Computed values

When CaSe2 (Pa-3, #205) is calculated with r2SCAN+rVV10, the B/G ratio is 2.94, the longitudinal speed of sound is 4.01 km s⁻¹, the S-wave velocity VS is 1.94 km s⁻¹, the Debye velocity is 2.18 km s⁻¹, the Debye temperature (ΘD) is 214 K and the minimal lattice thermal conductivity (k_min) is 0.48 W/m·K.
We ran DFT-r2SCAN on Zn3AgNi2 (P4/mmm, #123) and found that its volume-specific absorption cross-section σ_abs/V of a small sphere in H₂O (400–700 nm) is 23 μm²/μm³ and its volume-specific absorption cross-section σ_abs/V of a small sphere in H₂O (700–1350 nm) is 4.6 μm²/μm³.